1. V-Pt-Ni compound VPtNi [Imm2], (010) in-plane biaxial strain of -3.6%: DFT (PBE) lattice parameter a 2.591 Å, length of lattice vector b 3.830 Å, c 7.732 Å, ρ_calc 13.19 g/cm³, mean distance to the closest neighbouring atom 2.571 Å, shortest Ni–X distance (X in the first shell) 2.581 Å
2. ordered SnS1.75Te0.25 [P3m1], (0001) in-plane biaxial strain of +1.5%: r2SCAN+D3(BJ) lattice parameter a 3.760 Å, c 24.04 Å, ρ_calc 4.667 g/cm³, mean distance to the closest neighbouring atom 2.623 Å, shortest Te–X distance (X in the first shell) 2.893 Å, longest Te–X distance (X = first-shell neighbor) 2.893 Å
3. tantalum titanium silicide (TaTi3Si4) [Pmmm], +3% uniaxial deformation along [100]: DFT (PBEsol) lattice parameter a 3.661 Å, length of lattice vector b 4.282 Å, c 7.457 Å, ρ_calc 6.207 g/cm³, mean distance to the closest neighbouring atom 2.605 Å, shortest Si–X distance (X in the first shell) 2.587 Å
4. terbium iron silicide (Tb3Fe2Si3) [Cmcm]: DFT (PBE) lattice parameter a 4.096 Å, length of lattice vector b 10.59 Å, c 13.66 Å